Computed values

GGA-PBEsol run on B1 MgO in which 1 Mg atoms are replaced by B and 1 more by Li, in 16 formula units, lowest-energy arrangement identified, zero stress, space group Cm (No. 8) (remark: not checked against measurements) finished: lowest optical phonon frequency ω(Γ) for the 32-atom cell with no LO-TO correction = 185 1/cm, frequency of the hardest optical Γ mode in the 32-atom cell with no LO-TO correction = 1184 1/cm